compound & space group & system & method & remark & highest zone-center phonon frequency [cm⁻¹] \\
\hline
Y2ReRu2 & Immm & - & GGA-PBEsol & without LO-TO splitting & 219 \\
orthorhombic Cu$_2$BaGeS$_4$ & I222 & - & r²SCAN & without LO-TO splitting & 379 \\
PbHgSe2 & Pnma & - & PET-OMAD-S (machine-learned potential) & without LO-TO splitting & 193 \\
monoclinic In$_3$AuNi & P2/m & - & MACE-MPA-0 (machine-learned potential) & without LO-TO splitting & 166 \\
tetragonal GaInCo$_2$Ir$_2$Hf$_2$ & P$\bar{4}$m2 & - & PET-OMat-S (machine-learned potential) & without LO-TO splitting & 200 \\
Hf2ZrNi4Si4 & Immm & - & MACE-MPA-0 (machine-learned potential) & without LO-TO splitting & 377 \\
orthorhombic CuZnCa$_2$Ba$_2$ & Amm2 & - & PET-OMat-S (machine-learned potential) & without LO-TO splitting & 168 \\
trigonal Co$_8$WNb$_2$Ta & P3m1 & - & GGA-PBEsol & without LO-TO splitting & 387 \\
La4PtPS2 & P2/m & - & PET-OMat-S (machine-learned potential) & without LO-TO splitting & 261 \\
rhombohedral Ni$_2$Pt$_3$Ir$_2$ & R3m & - & MACE-MPA-0 (machine-learned potential) & without LO-TO splitting & 241 \\
hexagonal Ni$_5$Pd & P$\bar{6}$2m & - & SevenNet-0 (machine-learned potential) & without LO-TO splitting & 279 \\
tetragonal Ga$_2$AuRh$_4$Fe & P4/mmm & - & PET-OMat-S (machine-learned potential) & doubtful: it relaxed to a cell whose proportions differ from the given one's by over 8%; without LO-TO splitting & 238 \\
SrLiZnAs2 & I-4m2 & - & PET-MAD-S 1.6 (machine-learned potential) & without LO-TO splitting & 380 \\
monoclinic CuBSSe & Cc & - & GGA-PBEsol & without LO-TO splitting & 639 \\
trigonal Al$_2$NbTi$_3$N$_2$ & P3m1 & - & PET-MAD-S 1.6 (machine-learned potential) & without LO-TO splitting & 597 \\
cubic Cu$_3$Pt & Pm$\bar{3}$m & - & GGA-PBEsol & without LO-TO splitting & 241 \\
cubic MgCoMn$_2$ & F$\bar{4}$3m & - & GGA-PBEsol & not the ground state; without LO-TO splitting & 347 \\
ZrTaSiGe & Pmmm & - & MACE-MPA-0 (machine-learned potential) & without LO-TO splitting & 280 \\
trigonal Bi$_2$CaO$_6$ & P$\bar{3}$1m & - & WC & without LO-TO splitting & 537 \\
Al4Ru5 & I4/mmm & - & PET-OMat-S (machine-learned potential) & without LO-TO splitting & 294 \\
orthorhombic Bi$_2$Hf$_3$Sb & Cmcm & - & GGA-PBEsol & without LO-TO splitting & 177 \\
Ba4Mg3Cd & P4/mmm & - & HSE & without LO-TO splitting & 151 \\
monoclinic Al$_5$N$_2$Sb$_3$ & Cm & - & PET-MAD-S 1.6 (machine-learned potential) & without LO-TO splitting & 699 \\
orthorhombic CBr$_3$F & Pnma & at 4.5 GPa & PET-OMAD-S+D3(BJ) (machine-learned potential) & without LO-TO splitting & 1037 \\